Computed values

formula; case; theory; remark; maximum total electron ionization cross section σ_max [Å²]
gaseous Ga(SH); name: (sulfanyl)gallium; binary-encounter-Bethe (BEB) theory on G0W0 levels//ωB97X-D3(BJ); this method missed its lab check; 8.15